{"formula": "wurtzite AlN", "case": "antimony on the nitrogen site, total spin moment of 0 μB in the +4 charge state and 1 μB in the +3 charge state, with a metastable structure in the +3 charge state", "xc": "r2SCAN meta-GGA", "remark": "one charge is never the lowest (negative U); the spin is unsure; a lower electronic state was found; an unsure charge correction; one charge would lose its carrier to a band; such barriers missed their lab check, and real ones can be far lower", "classical capture barrier from the configuration-coordinate curves (hole capture at charge +3) [eV]": 0.33, "Marcus capture barrier (hole capture at charge +3) [eV]": 0.33}
{"formula": "beta-Ga₂O₃", "sg": "C2/m", "case": "selenium on the oxygen site, O site in a shell of 3 Ga, mean radius 1.91 Å, charge states +4 and +3 with net moments of 0 μB and 1 μB respectively, the +4 state being metastable", "xc": "DD-r2SCAN", "remark": "it has rearranged away from the named sites; a lower electronic state was found; one charge is never the lowest (negative U); an unsure charge correction; the carrier changes its orbital on the way; the host also self-traps holes; such barriers missed their lab check, and real ones can be far lower", "classical capture barrier from the configuration-coordinate curves (hole capture at charge +3) [eV]": 0.04, "Marcus capture barrier (hole capture at charge +3) [eV]": 0.01}
{"formula": "anatase TiO2", "sg": "I41/amd", "case": "Cr on Ti's site, net spin 1 μB at charge +1 and 2 μB at charge 0", "xc": "HISS", "remark": "such barriers missed their lab check, and real ones can be far lower", "classical capture barrier from the configuration-coordinate curves (electron capture at charge +1) [eV]": 0.66, "Marcus capture barrier (electron capture at charge +1) [eV]": 0.65}
{"formula": "4H-SiC", "sg": "P63mc", "case": "Al on C's site, on the quasi-cubic site of C, net spin 2 μB at charge +3 and 1 μB at charge +2", "xc": "DD-r2SCAN", "remark": "the spin is unsure; the same atoms are lower as another defect; from an extrapolated curve; such barriers missed their lab check, and real ones can be far lower", "classical capture barrier from the configuration-coordinate curves (electron capture at charge +3) [eV]": 2.45}
{"formula": "HfZrO4", "sg": "Pc", "case": "Zn on Hf's site, net spin 1 μB at charge -1 and 0 μB at charge -2", "xc": "DD-r2SCAN", "remark": "one charge is never the lowest (negative U); the carrier changes its orbital on the way; the host also self-traps holes; from an extrapolated curve; such barriers missed their lab check, and real ones can be far lower", "classical capture barrier from the configuration-coordinate curves (hole capture at charge -2) [eV]": 0.00}
{"formula": "bixbyite In2O3", "sg": "Ia-3", "case": "interstitial H next to interstitial O, net spin 1 μB at charge +2 and 0 μB at charge +1, in a metastable form at charge +2", "xc": "DD-r2SCAN", "remark": "the pair isn't bound at some charges; such barriers missed their lab check, and real ones can be far lower", "classical capture barrier from the configuration-coordinate curves (electron capture at charge +2) [eV]": 0.31}
{"formula": "wurtzite GaN", "sg": "P6₃mc", "case": "hydrogen in an interstitial position paired with manganese on the gallium site, M_tot = 4 μ_B at q = +1, M_tot = 5 μ_B at q = 0", "xc": "HISS", "remark": "from an extrapolated curve; such barriers missed their lab check, and real ones can be far lower", "classical capture barrier from the configuration-coordinate curves (hole capture at charge 0) [eV]": 0.07}
{"formula": "corundum (Al₂O₃)", "case": "oxygen vacancy defect paired with lanthanum on the aluminum site, total spin moment of 0 μB in the +2 charge state and 1 μB in the +1 charge state, with a metastable structure in the +1 charge state", "xc": "DD-r2SCAN", "remark": "such barriers missed their lab check, and real ones can be far lower", "classical capture barrier from the configuration-coordinate curves (electron capture at charge +2) [eV]": 2.11, "Marcus capture barrier (electron capture at charge +2) [eV]": 1.75, "Marcus capture barrier (hole capture at charge +1) [eV]": 2.44}
{"formula": "α-quartz SiO₂", "sg": "P3₂21", "case": "oxygen divacancy, total spin moment of 0 μB in the 0 charge state and 1 μB in the -1 charge state, with a metastable structure in the 0 charge state", "xc": "HISS", "remark": "such barriers missed their lab check, and real ones can be far lower", "classical capture barrier from the configuration-coordinate curves (electron capture at charge 0) [eV]": 0.01, "Marcus capture barrier (electron capture at charge 0) [eV]": 0.00}
{"formula": "A-type La₂O₃", "case": "titanium on the lanthanum site, M_tot = 0 μ_B at q = +1, M_tot = 1 μ_B at q = 0", "xc": "r2SCAN meta-GGA", "remark": "from an extrapolated curve; such barriers missed their lab check, and real ones can be far lower", "classical capture barrier from the configuration-coordinate curves (electron capture at charge +1) [eV]": 0.05, "Marcus capture barrier (electron capture at charge +1) [eV]": 0.07}
{"formula": "m-HfO₂", "case": "oxygen vacancy defect paired with scandium on the hafnium site, O site in a shell of 3 Hf, mean radius 2.08 Å, charge states +1 and 0 with net moments of 0 μB and 1 μB respectively, the 0 state being metastable", "xc": "r2SCAN meta-GGA", "remark": "from an extrapolated curve; such barriers missed their lab check, and real ones can be far lower", "classical capture barrier from the configuration-coordinate curves (electron capture at charge +1) [eV]": 0.01}
{"formula": "monoclinic ZrO₂", "sg": "P2₁/c", "case": "carbon in an interstitial position, M_tot = 0 μ_B at q = +2, M_tot = 1 μ_B at q = +1", "xc": "HISS", "remark": "one charge is never the lowest (negative U); such barriers missed their lab check, and real ones can be far lower", "classical capture barrier from the configuration-coordinate curves (electron capture at charge +2) [eV]": 0.08, "Marcus capture barrier (electron capture at charge +2) [eV]": 0.01}
{"formula": "wurtzite ZnO", "case": "phosphorus on the oxygen site, M_tot = 1 μ_B at q = 0, M_tot = 0 μ_B at q = -1", "xc": "r2SCAN meta-GGA", "remark": "such barriers missed their lab check, and real ones can be far lower", "classical capture barrier from the configuration-coordinate curves (electron capture at charge 0) [eV]": 0.03, "Marcus capture barrier (electron capture at charge 0) [eV]": 0.03, "Marcus capture barrier (hole capture at charge -1) [eV]": 0.11}
{"formula": "diamond cubic Si", "case": "gallium at a substitutional site paired with gallium at a substitutional site, M_tot = 1 μ_B at q = -1, M_tot = 0 μ_B at q = -2", "xc": "DD-r2SCAN", "remark": "the pair isn't bound at some charges; such barriers missed their lab check, and real ones can be far lower", "classical capture barrier from the configuration-coordinate curves (electron capture at charge -1) [eV]": 0.00, "Marcus capture barrier (electron capture at charge -1) [eV]": 0.01, "Marcus capture barrier (hole capture at charge -2) [eV]": 0.56}
{"formula": "zinc-blende Si₀.₅Ge₀.₅", "sg": "F4̄3m", "case": "hydrogen in an interstitial position paired with gallium on the silicon site, ordered compound, not a random alloy, M_tot(q = -1) = 1 μB, M_tot(q = -2) = 0 μB, q = -1 in a local, not global, energy minimum", "xc": "HSE06 hybrid DFT", "remark": "one charge is never the lowest (negative U); the pair isn't bound at some charges; depends on the cell's size; such barriers missed their lab check, and real ones can be far lower", "classical capture barrier from the configuration-coordinate curves (electron capture at charge -1) [eV]": 0.38, "Marcus capture barrier (electron capture at charge -1) [eV]": 0.62, "Marcus capture barrier (hole capture at charge -2) [eV]": 0.28}
{"formula": "sinoite (Si₂N₂O)", "case": "chromium on the silicon site, M_tot = 3 μ_B at q = -1, M_tot = 4 μ_B at q = -2", "xc": "DD-r2SCAN", "remark": "such barriers missed their lab check, and real ones can be far lower", "classical capture barrier from the configuration-coordinate curves (electron capture at charge -1) [eV]": 0.38, "Marcus capture barrier (electron capture at charge -1) [eV]": 0.31}
{"formula": "zinc-blende InP", "sg": "F4̄3m", "case": "arsenic on the indium site, M_tot = 1 μ_B at q = +1, M_tot = 0 μ_B at q = 0", "xc": "HSE06 hybrid DFT", "remark": "such barriers missed their lab check, and real ones can be far lower", "classical capture barrier from the configuration-coordinate curves (electron capture at charge +1) [eV]": 0.08, "Marcus capture barrier (electron capture at charge +1) [eV]": 0.09, "classical capture barrier from the configuration-coordinate curves (hole capture at charge 0) [eV]": 0.91, "Marcus capture barrier (hole capture at charge 0) [eV]": 0.68}
{"formula": "tetragonal SrTiO₃", "case": "platinum on the titanium site, M_tot = 0 μ_B at q = 0, M_tot = 1 μ_B at q = -1", "xc": "DD-r2SCAN", "remark": "depends on the cell's size; may include a distortion of the host itself; from an extrapolated curve; such barriers missed their lab check, and real ones can be far lower", "classical capture barrier from the configuration-coordinate curves (electron capture at charge 0) [eV]": 0.22, "Marcus capture barrier (electron capture at charge 0) [eV]": 0.22, "Marcus capture barrier (hole capture at charge -1) [eV]": 0.75}
{"formula": "zinc-blende ZnSe", "case": "gold on the zinc site, M_tot = 2 μ_B at q = +1, M_tot = 1 μ_B at q = 0", "xc": "DD-r2SCAN", "remark": "from an extrapolated curve; such barriers missed their lab check, and real ones can be far lower", "classical capture barrier from the configuration-coordinate curves (hole capture at charge 0) [eV]": 0.01, "Marcus capture barrier (hole capture at charge 0) [eV]": 0.01}
{"formula": "periclase (MgO)", "case": "cobalt on the magnesium site, M_tot = 3 μ_B at q = 0, M_tot = 2 μ_B at q = -1", "xc": "DD-r2SCAN", "remark": "such barriers missed their lab check, and real ones can be far lower", "classical capture barrier from the configuration-coordinate curves (electron capture at charge 0) [eV]": 0.15, "Marcus capture barrier (electron capture at charge 0) [eV]": 0.14}
{"formula": "cubic Y2O3", "sg": "Ia-3", "case": "Zn on Y's site, on the Y site with 6 O neighbours at a mean 2.28 Å, net spin 0 μB at charge -1 and 1 μB at charge -2", "xc": "HSE06 hybrid DFT", "remark": "it has rearranged away from the named sites; one charge is never the lowest (negative U); one vibration describes it poorly; from an extrapolated curve; such barriers missed their lab check, and real ones can be far lower", "classical capture barrier from the configuration-coordinate curves (electron capture at charge -1) [eV]": 0.37, "Marcus capture barrier (electron capture at charge -1) [eV]": 0.36}